MACE-MPA-0 (machine-learned potential) run on SiGe3C4 (space group Pm-3m) (remark: doubtful: the cell and its end members may not have kept one structure) finished: mixing enthalpy with respect to Fm-3m GeC and Fm-3m SiC = 35.89 meV/atom